DFT results

We ran HSE06 on r2SCAN geometries on an O atom (bonded to 1 Ga and 2 Zn; 3.12 Å from the defect) at an O vacancy (charge +2; the missing O was bonded to 1 Ga and 2 Zn; nearest metals Zn at 2.6 Å, Zn at 2.8 Å, Zn at 2.9 Å, Ga at 2.9 Å and Ga at 3.5 Å) in amorphous InGaZnO4 (remark: such values missed their lab check; a learned potential made the glass) and found that its quadrupole coupling C_Q of ¹⁷O is 6.12 MHz.